At the r²SCAN level, the (11̄1) TaBi₂AgTe₂O₁₀ surface (P1̄) shows a surface energy γ of 0.45 J/m2.
According to r²SCAN, the (10-10) surface of Ta3VN4 (P-6m2) has a surface energy γ of 3.02 J/m2.
At the r²SCAN level, the (0001) surface of ScZr2Ni2 (R-3) (no spin) shows a surface energy γ of 1.59 J/m2.
According to r²SCAN, the (210) surface of MgIr2O6 (P42/mnm) has a surface energy γ of 1.64 J/m2.
According to r2SCAN+D4, the (101) YbSbSe₃ surface (P2₁/c) (remark: perhaps lowered by a distortion) has a surface energy γ of 0.44 J/m2.
According to r²SCAN, the (110) surface of Ca3Lu2Ge5 (Pnma) has a surface energy γ of 0.88 J/m2.
At the r2SCAN+rVV10 level, the (0001) NbRbTe₂ surface (P6₃/mmc) shows a surface energy γ of 0.51 J/m2.
According to r2SCAN+rVV10, the (110) Bi₃Tl₅O surface (I4/mcm) has a surface energy γ of 0.32 J/m2.
According to r²SCAN, the (011) surface of Hf15OsO32 (P1) has a surface energy γ of 1.23 J/m2.
At the r2SCAN+rVV10 level, the (114) surface of BaMgI4 (I41/a) shows a surface energy γ of 0.27 J/m2.
According to r2SCAN+rVV10, the (121) surface of In3AsSe3 (Pmn21) (remark: perhaps lowered by a distortion) has a surface energy γ of 0.59 J/m2.
At the r²SCAN level, the (310) Rh₂BeO₄ surface (Pnma) shows a surface energy γ of 2.28 J/m2.
According to r²SCAN, the (110) Pd₅Y₃ surface (Cmcm) has a surface energy γ of 1.30 J/m2.
At the r²SCAN level, the (111̄) AlB₂P₃ surface (Cc) (remark: may be polar) shows a surface energy γ of 1.34 J/m2.
According to r²SCAN, the (310) PdSbO₄ surface (I4₁md) has a surface energy γ of 1.07 J/m2.
According to r2SCAN+rVV10, the (301) BaGeN₂ surface (I4̄2d) (remark: may be polar) has a surface energy γ of 1.38 J/m2.